Within r2SCAN+U shifted to the HSE06 gap, Cd2 Ni1 O6 Pa1 in #12 is found to have a refractive index at long wavelengths of 2.27, an electronic permittivity of 5.16, a refractive index at 589 nm of 2.43, a birefringence at long wavelengths of 0.189, a birefringence at 589 nm of 0.261 and an onset of direct absorption at 1 per μm of 2.32 eV. K2ZnGeBr6 in R3 was studied in r2SCAN+rVV10 shifted to the HSE06 gap, where its refractive index at long wavelengths equals 1.85, its electronic permittivity equals 3.44, its refractive index at 589 nm equals 1.92, its birefringence at long wavelengths equals 0.075, its birefringence at 589 nm equals 0.079 and its Abbe number equals 17. Within r2SCAN+rVV10 shifted to the HSE06 gap, GdI₃·9H₂O in #59 is found to have a refractive index at long wavelengths of 1.64, an electronic permittivity of 2.70, a refractive index at 589 nm of 1.67, a birefringence at long wavelengths of 0.034, a birefringence at 589 nm of 0.036 and a Abbe number of 41. RbLiNd2S4 in Cmcm was studied in r2SCAN+rVV10 shifted to the HSE06 gap, where its refractive index at long wavelengths equals 2.25, its electronic permittivity equals 5.04, its refractive index at 589 nm equals 2.37, its birefringence at long wavelengths equals 0.052, its birefringence at 589 nm equals 0.070 and its onset of direct absorption at 1 per μm equals 3.06 eV. Within r2SCAN+rVV10 shifted to the HSE06 gap, Tl4ThTe4 in C2/m is found to have a refractive index at long wavelengths of 3.26, an electronic permittivity of 10.6, a refractive index at 589 nm of 4.21, a birefringence at long wavelengths of 0.036, a birefringence at 589 nm of 0.153 and an onset of direct absorption at 1 per μm of 1.88 eV. Ba1 Ni1 O8 P2 in #12 was studied in r2SCAN+U shifted to the HSE06 gap, where its refractive index at long wavelengths equals 2.12, its electronic permittivity equals 4.48, its refractive index at 589 nm equals 2.36, its birefringence at long wavelengths equals 0.166, its birefringence at 589 nm equals 0.323 and its onset of direct absorption at 1 per μm equals 2.58 eV. Within r2SCAN+rVV10 shifted to the HSE06 gap, C₄H₄Br₂O₄ in #14 is found to have a refractive index at long wavelengths of 1.70, an electronic permittivity of 2.89, a refractive index at 589 nm of 1.72, a birefringence at long wavelengths of 0.141, a birefringence at 589 nm of 0.152 and a Abbe number of 42. Co1 Na6 S4 in #186 was studied in r2SCAN shifted to the HSE06 gap, where its refractive index at long wavelengths equals 1.88, its electronic permittivity equals 3.54, its refractive index at 589 nm equals 1.95, its birefringence at long wavelengths equals 0.010, its birefringence at 589 nm equals 0.011 and its Abbe number equals 17. Within r2SCAN+rVV10 shifted to the HSE06 gap, Br2 Cl1 Y1 in #12 is found to have a refractive index at long wavelengths of 1.81, an electronic permittivity of 3.27, a refractive index at 589 nm of 1.85, a birefringence at long wavelengths of 0.049, a birefringence at 589 nm of 0.055 and a Abbe number of 30. Within r2SCAN+U shifted to the HSE06 gap, Ce1 Cl6 K1 Rb2 in #14 is found to have a refractive index at long wavelengths of 1.53, an electronic permittivity of 2.34, a refractive index at 589 nm of 1.54, a birefringence at long wavelengths of 0.003, a birefringence at 589 nm of 0.003 and a Abbe number of 63. Within r2SCAN shifted to the HSE06 gap, F2 Li1 O2 V1 in #11 is found to have a refractive index at long wavelengths of 1.97, an electronic permittivity of 3.89, a refractive index at 589 nm of 2.05, a birefringence at long wavelengths of 0.454, a birefringence at 589 nm of 0.558 and a Abbe number of 16. Within r2SCAN+U shifted to the HSE06 gap, cubic double perovskite Sr₂MnWO₆ is found to have a refractive index at long wavelengths of 2.10, an electronic permittivity of 4.40, a refractive index at 589 nm of 2.17, a Abbe number of 18, an onset of direct absorption at 1 per μm of 2.94 eV and a theoretical onset above band gap of 0.18 eV. Within r2SCAN+rVV10 shifted to the HSE06 gap, CH₇N₉ in #14 is found to have a refractive index at long wavelengths of 1.63, an electronic permittivity of 2.65, a refractive index at 589 nm of 1.64, a birefringence at long wavelengths of 0.272, a birefringence at 589 nm of 0.284 and a Abbe number of 51. Np1 O6 Pr1 Rb2 in #225 was studied in r2SCAN shifted to the HSE06 gap (remark: 4f levels left out), where its refractive index at long wavelengths equals 2.01, its electronic permittivity equals 4.06, its refractive index at 589 nm equals 2.08, its Abbe number equals 19, its onset of direct absorption at 1 per μm equals 4.01 eV and its theoretical onset above band gap equals 0.84 eV. Cu2 Fe1 Ge1 Se4 in #121 was studied in r2SCAN shifted to the HSE06 gap, where its refractive index at long wavelengths equals 3.23, its electronic permittivity equals 10.4, its refractive index at 589 nm equals 3.68, its birefringence at long wavelengths equals 0.064, its birefringence at 589 nm equals 0.511 and its onset of direct absorption at 1 per μm equals 1.44 eV. Ca1 H4 K2 in #139 was studied in r2SCAN shifted to the HSE06 gap, where its refractive index at long wavelengths equals 1.62, its electronic permittivity equals 2.62, its refractive index at 589 nm equals 1.66, its birefringence at long wavelengths equals 0.012, its birefringence at 589 nm equals 0.016 and its Abbe number equals 20. Within r2SCAN shifted to the HSE06 gap + SOC, Bi1 Na1 O6 Si2 in #15 is found to have a refractive index at long wavelengths of 1.82, an electronic permittivity of 3.30, a refractive index at 589 nm of 1.85, a birefringence at long wavelengths of 0.102, a birefringence at 589 nm of 0.113 and a Abbe number of 33. Within r2SCAN+U+rVV10 shifted to the HSE06 gap, Br6 Mn1 Sn1 Sr1 in #163 is found to have a refractive index at long wavelengths of 2.05, an electronic permittivity of 4.19, a refractive index at 589 nm of 2.15, a birefringence at long wavelengths of 0.034, a birefringence at 589 nm of 0.036 and a Abbe number of 14. Within r2SCAN shifted to the HSE06 gap + SOC, Ca3 Pb1 Te4 in #65 is found to have a refractive index at long wavelengths of 2.79, an electronic permittivity of 7.76, a refractive index at 589 nm of 3.21, a birefringence at long wavelengths of 0.040, a birefringence at 589 nm of 0.172 and an onset of direct absorption at 1 per μm of 2.36 eV. Within r2SCAN shifted to the HSE06 gap, Cs3Bi(AsO4)2 in P-3m1 is found to have a refractive index at long wavelengths of 1.80, an electronic permittivity of 3.24, a refractive index at 589 nm of 1.83, a birefringence at long wavelengths of 0.006, a birefringence at 589 nm of 0.006 and a Abbe number of 34. CsTl2In3F12 in R-3m was studied in r2SCAN shifted to the HSE06 gap, where its refractive index at long wavelengths equals 1.56, its electronic permittivity equals 2.43, its refractive index at 589 nm equals 1.58, its birefringence at long wavelengths equals 0.029, its birefringence at 589 nm equals 0.031 and its Abbe number equals 39. Cl1 F2 La1 in #63 was studied in r2SCAN shifted to the HSE06 gap, where its refractive index at long wavelengths equals 1.69, its electronic permittivity equals 2.84, its refractive index at 589 nm equals 1.70, its birefringence at long wavelengths equals 0.081, its birefringence at 589 nm equals 0.088 and its Abbe number equals 62. CaSnO3 in Imma was studied in r2SCAN shifted to the HSE06 gap, where its refractive index at long wavelengths equals 1.91, its electronic permittivity equals 3.65, its refractive index at 589 nm equals 1.95, its birefringence at long wavelengths equals 0.027, its birefringence at 589 nm equals 0.027 and its Abbe number equals 35. C₂₆H₂₆Cu₂N₈O₈ in #2 was studied in r2SCAN+rVV10 shifted to the HSE06 gap, where its refractive index at long wavelengths equals 1.67, its electronic permittivity equals 2.78, its refractive index at 589 nm equals 1.69, its birefringence at long wavelengths equals 0.191, its birefringence at 589 nm equals 0.209 and its Abbe number equals 35. Within r2SCAN shifted to the HSE06 gap, Al2 F7 Rb1 in #10 is found to have a refractive index at long wavelengths of 1.36, an electronic permittivity of 1.85, a refractive index at 589 nm of 1.37, a birefringence at long wavelengths of 0.013, a birefringence at 589 nm of 0.014 and a Abbe number of 130. Experiment gives GeSe (Pnma) a refractive index of 4.25 (at 589 nm). α-germanium selenide in #62 was studied in r2SCAN+rVV10 shifted to the HSE06 gap, where its refractive index at long wavelengths equals 3.52, its electronic permittivity equals 12.4, its refractive index at 589 nm equals 4.50, its birefringence at long wavelengths equals 0.092, its birefringence at 589 nm equals 0.383 and its onset of direct absorption at 1 per μm equals 1.86 eV. Within r2SCAN+rVV10 shifted to the HSE06 gap, F1 Ga1 Te1 in #6 is found to have a refractive index at long wavelengths of 2.47, an electronic permittivity of 6.12, a refractive index at 589 nm of 2.67, a birefringence at long wavelengths of 0.452, a birefringence at 589 nm of 0.589 and a Abbe number of 9.5. As1 Fe1 N1 Th1 in #129 was studied in r2SCAN shifted to the HSE06 gap, where its refractive index at long wavelengths equals 3.61, its electronic permittivity equals 13.1, its refractive index at 589 nm equals 4.57, its birefringence at long wavelengths equals 0.747, its birefringence at 589 nm equals 1.625 and its onset of direct absorption at 1 per μm equals 1.02 eV. Within r2SCAN shifted to the HSE06 gap, N3 Pm2 Pr1 in #164 is found to have a refractive index at long wavelengths of 3.71, an electronic permittivity of 13.8, a refractive index at 589 nm of 2.69, a birefringence at long wavelengths of 0.010, a birefringence at 589 nm of 0.003 and an onset of direct absorption at 1 per μm of 0.73 eV. Within r2SCAN+rVV10 shifted to the HSE06 gap, In2 Se4 Sn1 in #111 is found to have a refractive index at long wavelengths of 2.81, an electronic permittivity of 7.89, a refractive index at 589 nm of 3.56, a birefringence at long wavelengths of 0.194, a birefringence at 589 nm of 1.352 and an onset of direct absorption at 1 per μm of 1.54 eV. Br1 O5 Rb11 in #12 was studied in r2SCAN+rVV10 shifted to the HSE06 gap, where its refractive index at long wavelengths equals 1.84, its electronic permittivity equals 3.40, its refractive index at 589 nm equals 2.16, its birefringence at long wavelengths equals 0.254, its birefringence at 589 nm equals 0.625 and its onset of direct absorption at 1 per μm equals 1.90 eV. C₁₄H₁₈ClNO₃ in #2 was studied in r2SCAN+rVV10 shifted to the HSE06 gap, where its refractive index at long wavelengths equals 1.68, its electronic permittivity equals 2.82, its refractive index at 589 nm equals 1.72, its birefringence at long wavelengths equals 0.275, its birefringence at 589 nm equals 0.317 and its Abbe number equals 24.